First-principles data

* Ca$_2$NaN (P-3m1, #164): DFT (LDA) total magnetic moment per atom 0.00 μB/atom
* Ag$_2$KPS$_4$ (I-42m, #121): hybrid DFT (HSE06) calculated lowest direct bandgap 2.80 eV
* Bi$_4$RuI$_2$ (I4/m, #87): rev-vdW-DF2 formation energy from the elements -0.18 eV/atom
* NiK$_2$H$_5$ (P4/mmm, #123): r2SCAN+rVV10 calculated electronic band gap 0.00 eV
* Ni$_4$NdB (P6/mmm, #191): DFT (r2SCAN) (remark: 4f levels left out) calculated electronic band gap 0.00 eV
* RhKAs (P4/nmm, #129): DFT (r2SCAN) minimum over directions of the r2SCAN phonon-limited resistivity ρ at 300 K 27.72 μΩ-cm, ρ$_{max}$/ρ$_{min}$ over crystal directions in r2SCAN 13.53, electrical resistivity due to phonon scattering at 77 K, calculated with Ziman's formula and the r2SCAN functional 6.88 μΩ-cm, phonon-limited (1/ρ)(dρ/dT) at T = 300 K from r2SCAN 0.36 % per K, Drude relaxation time at 300 K (r2SCAN) 14.5 fs, unscreened plasma frequency ω$_p$ from the r²SCAN functional 2.90 eV
* potassium cyanamide (C2/m, #12): r2SCAN+rVV10, averaged at 300 K mean hole effective mass m$_h$* 3.83 mₑ
* ordered Cs$_{0.5}$Rb$_{0.5}$Cl (Pmma, #51): r2SCAN+rVV10 formation energy from the elements -2.30 eV/atom